Simulation summary

Calculations on Ru in place of one Ti atom 4.2 Å below the Si-terminated C49-TiSi2(021) surface (axes a < c < b) with rev-vdW-DF2 (remark: the real surface would probably be partly covered by its own adatoms) yield a h_Ru above the clean-surface top atomic plane of -4.30 Å, an off-site relaxation distance of ruthenium of 0.20 Å, a Ru–Si nearest-neighbour distance of 2.54 Å, a Bader charge of the ruthenium atom of -0.66 e and a maximal displacement magnitude among host atoms of 0.14 Å.